Compound	System	Method	Remark	Result
CCHCH(O)CHCC* + O* -> CCHCH(O)CCC* + OH* on Ru (101̄1)	-	harmonic transition-state theory on RPBE//rev-vdW-DF2	the barrier may be too low, as DFT didn't follow the whole path	log10 of the forward rate constant in s⁻¹ (200 °C, per site at unit coverages) -4.4; log10 of the forward rate constant in s⁻¹ (300 °C, per site at unit coverages) -1.2; log10 of the forward rate constant in s⁻¹ (400 °C, per site at unit coverages) 1.0; log10 of the backward rate constant in s⁻¹ (300 °C, per site at unit coverages) 5.3
reaction RhO(EtCp)* → RhO* + (EtCp)* on Rh(111)	-	harmonic transition-state theory on rev-vdW-DF2	this method missed its lab check on barriers; DFT didn't follow the whole path	log10 of the forward rate constant in s⁻¹ (200 °C) 4.0; log10 of the forward rate constant in s⁻¹ (300 °C) 5.4; log10 of the forward rate constant in s⁻¹ (400 °C) 6.4; log10 of the backward rate constant in s⁻¹ (300 °C, per site at unit coverages) 7.0
decomposition of surface-bound MoO₂Br₂ to surface-bound MoOBr₂ and O on Mo(110) with 14.3 coadsorbed Zn atoms per nm²	in-plane cell area 1.12 nm²	harmonic transition-state theory on rev-vdW-DF2	this method missed its lab check on clean surfaces' barriers; DFT didn't follow the whole path; may be too fast, as any rise to the separated fragments isn't counted	log10 of the forward rate constant in s⁻¹ (200 °C) 0.0; log10 of the forward rate constant in s⁻¹ (300 °C) 2.1; log10 of the forward rate constant in s⁻¹ (400 °C) 3.7; log10 of the reaction probability per collision from the gas (300 °C) -3.8
the reaction AlH(CH3)Cl* → AlHCl* + CH3* on Al-terminated RuAl(100)	-	harmonic transition-state theory on optB88-vdW//rev-vdW-DF2	the same calculation in rev-vdW-DF2 missed its lab check on barriers	log10 of the forward rate constant in s⁻¹ (200 °C) 0.1; log10 of the forward rate constant in s⁻¹ (300 °C) 2.3; log10 of the forward rate constant in s⁻¹ (400 °C) 3.9; log10 of the backward rate constant in s⁻¹ (300 °C, per site at unit coverages) 5.9; log10 of the reaction probability per collision from the gas (300 °C) 0.0
the reaction ring-C6* → chain-C6* on Ir(211)	chain-C6: a chain of bare carbon atoms, ring-C6: a ring of bare carbon atoms	harmonic transition-state theory on rev-vdW-DF2	this method missed its lab check on barriers	log10 of the forward rate constant in s⁻¹ (200 °C) 4.7; log10 of the forward rate constant in s⁻¹ (300 °C) 6.2; log10 of the forward rate constant in s⁻¹ (400 °C) 7.2; log10 of the backward rate constant in s⁻¹ (300 °C) -6.1
reaction SiN(C(CH3)(NCH(CH3)2))(CH(CH3)2)* → iPr-amd* + Si* on Si-terminated CoSi2(111)	iPr-amd: N,N'-diisopropylacetamidinate	harmonic transition-state theory on optB88-vdW//rev-vdW-DF2	the same calculation in rev-vdW-DF2 missed its lab check on barriers; a much lower path may exist	log10 of the forward rate constant in s⁻¹ (200 °C) -2.2; log10 of the forward rate constant in s⁻¹ (300 °C) 0.5; log10 of the forward rate constant in s⁻¹ (400 °C) 2.3; log10 of the backward rate constant in s⁻¹ (300 °C, per site at unit coverages) 5.2
CHC_ads → C2_ads + H_ads step on the Ru/Si-terminated surface of CsCl-type RuSi(110)	-	harmonic transition-state theory on rev-vdW-DF2	this method missed its lab check on barriers; the surface itself rearranges	log10 of the forward rate constant in s⁻¹ (200 °C) -2.7; log10 of the forward rate constant in s⁻¹ (300 °C) 0.1; log10 of the forward rate constant in s⁻¹ (400 °C) 2.0; log10 of the backward rate constant in s⁻¹ (300 °C, per site at unit coverages) 6.5
decomposition of CHC(CH)CH* to CHCCH* + CH* on the Si-terminated (101̄1) facet of hexagonal-phase MoSi₂	-	harmonic transition-state theory on rev-vdW-DF2	this method missed its lab check on barriers; the surface itself rearranges	log10 of the forward rate constant in s⁻¹ (200 °C) -0.3; log10 of the forward rate constant in s⁻¹ (300 °C) 2.2; log10 of the forward rate constant in s⁻¹ (400 °C) 3.9; log10 of the backward rate constant in s⁻¹ (300 °C, per site at unit coverages) 1.5
PF₃(ads) → PF₂(ads) + F(ads) on CoAl(110) with mixed Al/Co termination	-	harmonic transition-state theory on r2SCAN+rVV10//rev-vdW-DF2	the same calculation in rev-vdW-DF2 missed its lab check on barriers; the slab's lower magnetic state isn't used	log10 of the forward rate constant in s⁻¹ (200 °C) 2.8; log10 of the forward rate constant in s⁻¹ (300 °C) 4.6; log10 of the forward rate constant in s⁻¹ (400 °C) 5.9; log10 of the backward rate constant in s⁻¹ (300 °C, per site at unit coverages) 0.3; log10 of the reaction probability per collision from the gas (300 °C) 0.0
β-Mo₂N(001) surface reaction H₂O(ad) + Cl(ad) → HCl(ad) + OH(ad) (Mo/N termination)	-	harmonic transition-state theory on rev-vdW-DF2	this method missed its lab check on barriers; a lower minimum lies just before the saddle	log10 of the forward rate constant in s⁻¹ (200 °C, per site at unit coverages) -0.1; log10 of the forward rate constant in s⁻¹ (300 °C, per site at unit coverages) 2.2; log10 of the forward rate constant in s⁻¹ (400 °C, per site at unit coverages) 3.8
HCHO(ads) → HCO(ads) + H(ads) on IrAl(110) with mixed Al/Ir termination	-	harmonic transition-state theory on r2SCAN+rVV10//rev-vdW-DF2	the same calculation in rev-vdW-DF2 missed its lab check on barriers	log10 of the forward rate constant in s⁻¹ (200 °C) 6.9; log10 of the forward rate constant in s⁻¹ (300 °C) 8.0; log10 of the forward rate constant in s⁻¹ (400 °C) 8.8; log10 of the backward rate constant in s⁻¹ (300 °C, per site at unit coverages) 1.0; log10 of the reaction probability per collision from the gas (300 °C) 0.0
Pt(CH₂CHCH₂)(CH₂CCH₂)* fragmentation step giving Pt(CH₂CHCH₂)* + CH₂CCH₂* on an Pt(111) slab	-	harmonic transition-state theory on r2SCAN+rVV10//rev-vdW-DF2	the same calculation in rev-vdW-DF2 missed its lab check on barriers; the saddle has no imaginary mode on a rigid slab	log10 of the forward rate constant in s⁻¹ (200 °C) 10.1; log10 of the forward rate constant in s⁻¹ (300 °C) 10.5; log10 of the forward rate constant in s⁻¹ (400 °C) 10.9; log10 of the backward rate constant in s⁻¹ (300 °C, per site at unit coverages) 9.0
the reaction Ta(NH)Cl* + H* → Ta(NH)* + HCl* on N-terminated ε-TaN(10-11)	-	harmonic transition-state theory on r2SCAN+rVV10//rev-vdW-DF2	the same calculation in rev-vdW-DF2 missed its lab check on barriers; freeing the products takes more than this barrier; probably too high; only an estimate, as no saddle converged; a reactant or product has no intact minimum	log10 of the forward rate constant in s⁻¹ (200 °C, per site at unit coverages) -20.2; log10 of the forward rate constant in s⁻¹ (300 °C, per site at unit coverages) -14.2; log10 of the forward rate constant in s⁻¹ (400 °C, per site at unit coverages) -10.1
TaI₅ + SiCl₃ → TaI₄ + SiCl₃I reaction with all species adsorbed on Si-terminated TaSi₂(101̄2)	-	harmonic transition-state theory on r2SCAN+rVV10//rev-vdW-DF2	the same calculation in rev-vdW-DF2 missed its lab check on barriers; the barrier may be far too high, as the path may not begin at the reactant's lowest pose; only an estimate, as no saddle converged; further bonds break past the saddle	log10 of the forward rate constant in s⁻¹ (200 °C, per site at unit coverages) 2.3; log10 of the forward rate constant in s⁻¹ (300 °C, per site at unit coverages) 4.1; log10 of the forward rate constant in s⁻¹ (400 °C, per site at unit coverages) 5.3; log10 of the backward rate constant in s⁻¹ (300 °C, per site at unit coverages) 3.7
reaction Al(dmap)(CH3)2* → Al(CH3)2* + dmap* on Al-terminated θ-CuAl2(001)	dmap: 1-dimethylamino-2-propoxide	harmonic transition-state theory on rev-vdW-DF2	this method missed its lab check on barriers	log10 of the forward rate constant in s⁻¹ (200 °C) 2.5; log10 of the forward rate constant in s⁻¹ (300 °C) 4.2; log10 of the forward rate constant in s⁻¹ (400 °C) 5.4; log10 of the backward rate constant in s⁻¹ (300 °C, per site at unit coverages) 6.3; log10 of the reaction probability per collision from the gas (300 °C) -0.6
the reaction Ni(CH2CHCH2)(Cp)* → Ni(CH2CHCH)(Cp)* + H* on Al/Ni-terminated NiAl(110)	-	harmonic transition-state theory on RPBE//rev-vdW-DF2	the reactant is unbound in this method, so this means little	log10 of the forward rate constant in s⁻¹ (200 °C) -0.9; log10 of the forward rate constant in s⁻¹ (300 °C) 1.3; log10 of the forward rate constant in s⁻¹ (400 °C) 2.9